Simulation summary

ωB97M-V//ωB97X-D3(BJ) predicts that gaseous AlMeCl2 (name: dichloro(methyl)aluminium) has a C 2p character of the vertically ionized orbital of 46 %, a Cl 3p character of the vertically ionized orbital of 43 % and a √⟨r²⟩ of the orbital emptied upon vertical ionization of 2.1 angstrom.